{"formula": "francium iridium boride FrIr2B2", "sg": "I4/mmm", "xc": "r2SCAN+rVV10", "modulus of rigidity (G) [GPa]": 40, "Young's modulus [GPa]": 102}
{"formula": "bismuth telluride Bi2Te3", "sg": "Fddd", "xc": "hybrid DFT (HSE06)", "calculated direct band gap [eV]": 0.52, "expt.": "Bi2Te3 (R-3m): smallest direct gap 0.18 eV"}
{"formula": "La16Ni7VO24F16", "sg": "P1", "xc": "r2SCAN+U", "calculated E_g (with SOC) [eV]": 1.03}
{"formula": "CoCd2TeO6", "sg": "P21/c", "xc": "r2SCAN+U", "volume [Å3/atom]": 11.6}
{"formula": "Ca5LaNi9", "sg": "P31m", "xc": "r2SCAN+rVV10", "density [g/cm^3]": 4.34, "E_compound − E_competing phases [meV per atom]": 57, "cohesive energy [eV per atom]": 4.05, "D(E_F) [per eV per atom]": 0.75}
{"formula": "TcBi15O8Se16", "sg": "P4mm", "xc": "r2SCAN+rVV10", "remark": "the magnetic order is undecided", "net magnetic moment μ [Bohr magnetons per atom]": 0.10}
{"formula": "titanium tin oxide Ti3SnO8", "sg": "P-4m2", "xc": "DFT (r2SCAN)", "bulk modulus [GPa]": 193}
{"formula": "TlLaO4C(11-21) surface", "sg": "P-6m2", "xc": "DFT-PBEsol", "surface energy per unit area [J/m²]": 0.45}
{"formula": "Al2Si34C35O", "sg": "Pm", "xc": "the study of doping limits (r2SCAN, against HSE06's band edges)", "p-type Fermi-level pinning energy above the valence-band maximum [eV]": 0.77, "n-type Fermi-level limit below E_C [eV]": 0.43, "lesser of the p-type doping limit above E_V and the n-type doping limit below E_C [eV]": 0.43}
{"formula": "BaCu2SnSe4", "sg": "P3121", "xc": "r2SCAN+rVV10", "net magnetic moment μ [Bohr magnetons per atom]": 0.00}
{"formula": "lanthanum zinc oxide La6Zn4O13", "sg": "Cm", "xc": "r2SCAN+U", "volume [Å3/atom]": 14.2}
{"formula": "Zr4C3", "sg": "C2/m", "xc": "DFT (r2SCAN)", "modulus of rigidity (G) [GPa]": 114, "Young's modulus [GPa]": 282}